Computed values

Compound, Symmetry, Functional, Remark, Highest-frequency Γ mode without LO–TO splitting [1/cm]
LaYSbTe, R3m, PBEsol, without LO-TO splitting, 170